DFT results

Formula & Space group & System & Functional & Smallest silicon–silicon separation at maximum stress between atoms that were neighbours at zero strain [Å] & Largest separation of initially neighboring silicon atoms at the highest stress reached [Å] \\
\hline
Si & Fd-3m & in tension along [111], other stresses relaxed & r2SCAN meta-GGA & 2.38 & 2.74 \\